Calculated properties

According to DFT (r2SCAN), tetragonal O₁₂OsRb₂Re₂ (I4₁/a) (remark: without LO-TO splitting) has a maximum zone-center phonon frequency (no LO-TO splitting) of 1024 cm^-1.

According to DFT (r2SCAN), monoclinic BiNa₂S₄Sb (P2/m) (remark: without LO-TO splitting) has a maximum zone-center phonon frequency (no LO-TO splitting) of 261 cm^-1.